Simulation summary

an isolated pair of neutral Fe and Se atoms, lowest electronic state found, relative to the separate atoms / scalar-relativistic PBE0 (remark: not checked against measurements) / pair potential V(r) at r = 1.2 Å 39.04 eV / pair potential V(r) at r = 1.3 Å 23.82 eV / pair potential V(r) at r = 1.4 Å 13.99 eV / pair potential V(r) at r = 1.5 Å 7.284 eV / pair potential V(r) at r = 1.6 Å 3.030 eV / pair potential V(r) at r = 1.8 Å -1.289 eV
isolated neutral Ni–Os atom pair, lowest electronic state found, relative to the separate atoms / scalar-relativistic PBE0 (remark: not checked against measurements; lacks spin-orbit coupling, which matters here) / pair potential V(r) at r = 1.6 Å 4.928 eV / pair potential V(r) at r = 1.8 Å -0.039 eV / pair potential V(r) at r = 2 Å -1.627 eV